DFT results

Q: What does LAK on r2SCAN geometries give for an O atom (bonded to 2 Ga and 1 Zn; 3.87 Å from the defect) at an O vacancy holding two H (charge +2; as one H on metal and a hydroxyl; the missing O was bonded to 2 Ga and 1 Zn; nearest metals Ga at 1.9 Å, Ga at 2.0 Å, Zn at 2.9 Å, Ga at 3.3 Å and Ga at 3.3 Å) in amorphous multicomponent oxide with In, Ga and Zn cations in a mole ratio of 1:3:2 (remark: such values missed their lab check; a learned potential made the glass)?
A: The ¹⁷O NMR quadrupolar coupling parameter C_Q is 3.75 MHz.